First-principles data

formula  space group  system  theory  remark  electron affinity χ [eV]  observed
MoPBr  P63mc, no. 186  2D slab, 1-layer-thick film  LDA  doubtful  3.5  -
ZnSiAsBi (11-20)  R3m, no. 160  8.3 Å slab  vdW-DF-C09  -  4.4  -
zinc-blende cadmium oxide (110)  -  5.4 Å slab  HSE06+D3(BJ)  -  4.4  -
ordered Ga0.8Al0.2As (11-20)  R3m, no. 160  4.1 Å slab  PBE  -  3.7  -
TiSn4S10  -  sheet  PBE  -  5.8  -
PbGeS3  -  sheet  r²SCAN  -  3.5  -
In2CS (11-20)  P3m1, no. 156  5.7 Å slab  HSE03  -  4.3  -
WSSe  -  neutral W vacancy (VW) in a sheet, supercell size: 36 atoms  r²SCAN  doubtful  4.9  -
Sn3S2Se4  -  2D slab  SCAN  doubtful  5.3  -
ScInSe3  P3m1, no. 156  2D slab, 1-layer-thick film  PBE+D3(BJ)  doubtful  3.9  -
Al3P2As  P3m1  (11-20) surface, 7.8 Å film  PBE+D3(BJ)  -  4.3  -
Bi2InSbS2Te4  Pm, no. 6  2D slab, number of layers: 2  vdW-DF-cx  doubtful  4.5  -
hafnium trisulfide (HfS3)  -  2D slab  HSE06  -  4.6  -
GaAl2As3 (11-20)  P3m1, no. 156  4.0 Å slab  PBE0@PBE  -  3.0  -
Mg2SnS3 (010)  Immm, no. 71  11.0 Å slab  PBEsol  -  2.8  -
rutile germanium dioxide (100)  -  4.5 Å slab  HSE06  -  5.8  -
Al3Se2S  -  sheet  SCAN  -  3.8  -
In2NP  Pmc21  (110) surface, 16.6 Å film  HSE06  -  4.6  -
rutile-type silica (001)  -  6.7 Å slab  PBE  -  4.6  SiO2 (amorphous): electron affinity = 0.9 eV (298 K)
SnGe  Pmm2  (100) surface, 11.0 Å film, hydrogen-capped  SCAN  -  4.3  -
tin monoxide (SnO)  Pmn21, no. 31  2D slab, number of layers: 2  r²SCAN+rVV10  -  3.1  SnO (P4/nmm): electron affinity = 3.8 eV (printed film about 4 nm thick, UPS)
copper antimony disulfide (CuSbS2)  Pnma, no. 62  (100)-oriented surface, 6.0 Å slab  PBE+D3(BJ)  -  4.6  CuSbS2 (Pnma): electron affinity = 3.43 eV (XPS)
NaCl-type gallium nitride (001)  -  8.4 Å slab  PBEsol  -  4.4  GaN (P63mc): electron affinity = 4.06 eV (approximate)
ordered Zr0.5Ti0.5O2 (001)  P21, no. 4  10.3 Å slab  PBE  -  1.7  -
ordered HgS0.5Se0.5 (11-20)  P3m1, no. 156  6.4 Å slab  PBE+D3(BJ)  -  4.3  -
ScCuTe2 (11-20)  P3m1, no. 156  8.5 Å slab  PBE  -  3.9  -
Sc2In3AlN6 (010)  C2/m, no. 12  14.4 Å slab  PBEsol  -  3.5  -
SnSSe  Cm  sheet, 2 layers  r²SCAN+D3(BJ)  doubtful  5.3  -
tantalum pentoxide (Ta2O5)  Cmmm, no. 65  (010)-oriented surface, 6.5 Å slab  PBE0@PBE  -  2.8  Ta2O5 (phase not stated): electron affinity = 3.3 eV
Sc3C2F  P-3m1  (11-20) surface, 9.9 Å film  rSCAN  -  2.8  -
zinc-blende aluminum antimonide (110)  -  13.1 Å slab  PBEsol  -  4.3  electron affinity = 3.65 eV (single crystal, (110) face, photoelectric threshold minus gap)
NaYAsBr (11-20)  R3m, no. 160  12.4 Å slab  r²SCAN+rVV10  -  2.5  -